YHSe2, neutral Y vacancy (V_Y) in a sheet, cell size N_atoms = 32
functional: TASK
remark: doubtful
calculated widest gap near the Fermi level: 1.224 eV

LiScPdSn in #216, (110) slab, 9.1 Å slab
functional: HISS+SOC
remark: doubtful: so small a gap may close between the k-points
calculated band gap: 0.04 eV